Within OFR2, KAgCl₃ in #167 (remark: doubtful: it includes the strain energy of another functional's geometry) is found to have a heat of formation of -1.2 eV per atom.
BaMg₂Ni₃ in #123 was studied in r2SCAN+rVV10, where its heat of formation equals 0.2 eV per atom.
Within r2SCAN, CdAl₄P₄Te in #160 is found to have a heat of formation of -0.6 eV per atom.
Al₂Ir in #141 was studied in LDA (remark: doubtful: it includes the strain energy of another functional's geometry), where its heat of formation equals -0.6 eV per atom.
CuNi₅Sb₂ in #139 was studied in LDA (remark: doubtful: it includes the strain energy of another functional's geometry), where its heat of formation equals -0.1 eV per atom.
AgInS₂ in #166 was studied in r2SCAN, where its heat of formation equals -0.6 eV per atom.
Fe₃Cu₃C₂ in #155 was studied in PBEsol, where its heat of formation equals 0.3 eV per atom.
Within AM05, ordered Hf₀.₅Zr₀.₅N in #12 (remark: doubtful: it includes the strain energy of another functional's geometry) is found to have a heat of formation of -1.8 eV per atom.
Within rev-vdW-DF2, Zr₄S₆SeTe in #156 is found to have a heat of formation of -1.6 eV per atom.
Within optPBE-vdW, CdHg2ZnTe4 in R3m (remark: doubtful: it includes the strain energy of another functional's geometry) is found to have a heat of formation of -0.1 eV per atom.
Mn2FeSi in F-43m was studied in SevenNet-l3i5 (machine-learned potential), where its heat of formation equals -0.4 eV per atom.
Within MACE-MPA-0+D3(BJ) (machine-learned potential), Mg₄SnSiO₈ in #156 is found to have a heat of formation of -2.6 eV per atom.